Simulation summary

amorphous mixed oxide of indium, gallium and zinc in the atomic proportions 1:3:6, Zn atom (bonded to 5 O; to 4 O without the defect; 2.52 Å from the defect) at interstitial H (charge -1; as a hydroxyl; nearest metals Ga at 2.3 Å, Zn at 2.4 Å, Zn at 2.5 Å, Zn at 2.6 Å and Zn at 2.6 Å) / r2SCAN (remark: not checked against measurements; a learned potential made the glass; metals trap two of the electrons, and in HSE06 such forms are almost never as stable as charge +1; includes a lasting rearrangement of the glass; without the cell's charged background, about 0.2 eV higher per unit of positive charge; with the core hole its sign may differ) / initial-state Zn 1s binding-energy shift (relative to its element's mean in the defect-free film): -0.31 eV / initial-state Zn 1s binding-energy shift (relative to the same atom without the defect): -0.36 eV
EtOH adsorbed on a free monolayer of WSe2, coverage 0.66 per nm², intact / rev-vdW-DF2//r²SCAN+rVV10 (remark: not checked against measurements) / adsorption energy (negative if bound): -0.26 eV
NH2 adsorbed on Si-terminated MnP-type RhSi(011) (axes b < a < c) / rev-vdW-DF2 / net Bader charge on the adsorbate: -0.72 e / work function change on adsorption (one adsorbate per 1.58 nm²): -0.21 eV / highest harmonic wavenumber of the adsorbate: 3552 cm-1
reaction Cu(P(CH3)3)(acac)(g) + 9/2 [AlH(CH3)2]2(g) → CuAl2(s) + AlH2(acac)(g) + 6 Al(CH3)3(g) + P(CH3)3(g) + 7/2 H2(g), acac: acetylacetonate / RPBE//rev-vdW-DF2 (remark: this method missed its lab check, putting depositions too far uphill) / electronic reaction energy: 0.74 eV / reaction free energy with each gas at 1 bar (200 °C): -3.74 eV / reaction free energy with each gas at 1 bar (300 °C): -4.59 eV / reaction free energy with each gas at 1 bar (400 °C): -5.43 eV
diamond cubic Si in Fd-3m, Pt on Si's site next to interstitial C, charge +1, Cs symmetry, local vibrational mode: the highest of 2 / r2SCAN / isotope shift of the harmonic wavenumber (¹³C in place of ¹²C at the defect's C): -33.2 cm-1
amorphous mixed oxide of indium, gallium and zinc in the atomic proportions 2:3:1, H atom (neighbours Zn at 1.75 Å (which has 4 O), Ga at 2.19 Å (4 O); nearest O at 2.02 and 2.40 Å) at interstitial H (charge 0; as H on metal; nearest metals Zn at 1.8 Å, Ga at 2.2 Å, In at 2.5 Å, Ga at 3.2 Å and Ga at 3.4 Å) / r2SCAN (remark: a learned potential made the glass; the structure isn't a minimum in HSE06; this form is never the stable one in HSE06) / net s spin on the atom (in its PAW sphere): 0.197 electrons
wz-AlN, (0001) film at +1% biaxial strain, uniform polarization reversal through the layered hexagonal structure / r²SCAN+rVV10 / spontaneous polarization (half the charge switched along c): 130.3 μC/cm² / mean travel of the anions relative to the cations: 1.143 Å / effective charge of an anion over its travel: -2.99 e
amorphous Si3N4 film surface with NH2 and NH site densities of 4.3 and 4.3 nm⁻², respectively, reaction N-H* + HfCp2Cl2 → N-Hf(C5H5)Cl2* + CpH (HfCp2Cl2 = dichlorobis(cyclopentadienyl)hafnium), 1.16 nm² cell, gas at 10 Pa / transition-state theory on r²SCAN+rVV10 (remark: this method missed its lab check on sticking probabilities; a higher saddle may lie on the way; its edge-sharing tetrahedra may be unusually reactive; one patch of a glass that a learned potential made; the adsorbed and transition states count from slightly different forms of the surface; the slab has a lower form; with estimated vibrations) / log10 of the net rate per site in s⁻¹, ignoring competing reactions (150 °C): -12.4 / log10 of the net rate per site in s⁻¹, ignoring competing reactions (250 °C): -10.5 / log10 of the net rate per site in s⁻¹, ignoring competing reactions (350 °C): -9.2 / log10 of the net rate per site in s⁻¹, ignoring competing reactions (450 °C): -8.2